First-principles data

the reactant complex of the gas-phase ligand exchange Ni(tmeda)Cl2 + SiH3N(CH3)2 → Ni(N(CH3)2)(tmeda)Cl + SiH3Cl, triplet; tmeda: tetramethylethylenediamine; ωB97X-D3(BJ); entropy at 298 K and 1 bar relative to the separated reactants: -212.6 J/(mol K); total Hirshfeld charge on the first reactant's atoms: -0.03 e; net spin population on the first reactant's atoms: 1.93